Simulation summary

[DFT (r2SCAN)] AlSiCN (P3m1, trigonal): density = 3.24 g/cm³, energy above competing phases = 33 meV/atom, cohesive energy = 6.10 eV/atom